DFT results

crystal; space group; system; method; remark; result
Ta₄N₃; I4/mmm; substitutional Ni impurity at the N site (Ni_N), ordered-vacancy NaCl-type structure, most stable of the symmetry-inequivalent sites; optB86b-vdW on r2SCAN geometries; not checked against measurements; solution energy (against bulk Ni and N2) 4.79 eV
W₂C; P3̄1m; substitutional Hf impurity at the W site (Hf_W); RPBE on r2SCAN geometries; not checked against measurements; solution energy (against bulk Hf and bulk W) -1.32 eV
TiSi2; Cmcm; C trapped at a vacancy of Si, the lowest of the inequivalent Si sites, C next to 2 Si and 2 Ti, including the vacancy's formation, C taken from diamond, removed Si referred to the pure element; r2SCAN+rVV10 on rescaled r2SCAN geometries; not checked against measurements; solution energy (without zero-point energy) 2.02 eV
ZrN; Fm3̄m; substitutional Os impurity at the N site (Os_N); PBEsol on r2SCAN geometries; not checked against measurements; solution energy (against bulk Os and N2) 8.39 eV
MoC; P6̄m2; interstitial Ge (Geᵢ); RPBE on r2SCAN geometries; "not checked against measurements; it pushes an atom of C off its site"; solution energy (against bulk Ge) 7.00 eV
amorphous-phase Y₂Si₂O₇; -; one He atom, most stable site in a single supercell, center 2.57 Å from the nearest unperturbed host atom, shortest guest–host distance d(He–O) = 2.60 Å; PBE0-D3(BJ) on r2SCAN+rVV10 geometries; "not checked against measurements; a learned potential made the glass"; solution energy (from the free gas, negative if bound) 0.01 eV
HfB₂; P6/mmm; O at a vacancy trap on the B sublattice, O coordination: 1 B, vacancy E_f included, O ref.: H₂O with H₂ evolved, B ref.: pure element; r2SCAN+rVV10 on rescaled r2SCAN geometries; not checked against measurements; "solution energy (without zero-point energy) 4.26 eV; solution energy (with zero-point energy from r2SCAN) 4.05 eV"
interstitial Au in a-SiN:H with 20 at.% H; -; in charge state +1, E_F = (E_VBM + E_CBM)/2, averaged over the most favourable site per cell; PBEsol on r2SCAN geometries; "not checked against measurements; the glass is a bond-switching model; the guest binds to a flaw of the glass in some cells; this method may prefer other sites"; "solution energy (against bulk Au) 1.34 eV; solution energy (against a free Au atom) -2.39 eV"
AlMo₃; Pm3̄n; substitutional Nb impurity at the Mo site (Nb_Mo), rich limits from the elemental reference phases or the onset of spontaneous vacancy formation, neglecting secondary compound phases; RPBE on r2SCAN geometries; not checked against measurements; "solution energy (Mo-rich, Nb from bulk Nb) -0.15 eV; solution energy (Al-rich, Nb from bulk Nb) -0.46 eV"
amorphous-phase Na₂Si₂O₅; -; one Ar atom, most stable site in a single supercell, center 2.63 Å from the nearest unperturbed host atom, shortest guest–host distance d(Ar–Na) = 2.80 Å; r2SCAN+rVV10; "not checked against measurements; a learned potential made the glass"; "solution energy (from the free gas, negative if bound) 0.06 eV; zero-point correction to the solution energy 0.02 eV"
NbN; P6̄m2; interstitial F (Fᵢ), most favorable position, F surrounded by 3 Nb and 6 N atoms, with respect to F in gaseous F₂; PBEsol on rescaled r2SCAN geometries; not checked against measurements; "solution energy (without zero-point energy) 0.94 eV; solution energy (with zero-point energy from r2SCAN) 1.02 eV"
ZrC; Fm3̄m; substitutional Ge impurity at the Zr site (Ge_Zr); RPBE on r2SCAN geometries; not checked against measurements; solution energy (against bulk Ge and bulk Zr) 6.43 eV
TiSi; Pnma; interstitial Be; RPBE on r2SCAN geometries; not checked against measurements; solution energy (against bulk Be) 1.90 eV
Nb4N3; I4/mmm; Ni on Nb's site, the lowest of the inequivalent sites; DFT (r2SCAN); not checked against measurements; solution energy (against bulk Ni and bulk Nb) 2.36 eV
Ta; Im3̄m; substitutional Cd (Cd_Ta); DFT (r2SCAN); not checked against measurements; solution energy (against bulk Cd) 0.66 eV
WSi₂; I4/mmm; interstitial C (Cᵢ), lowest-energy site, C coordinated by 3 Si and 2 W, C from CH₄ with H₂ as by-product; DFT (r2SCAN); not checked against measurements; "solution energy (without zero-point energy) 6.10 eV; solution energy (with zero-point energy) 5.56 eV"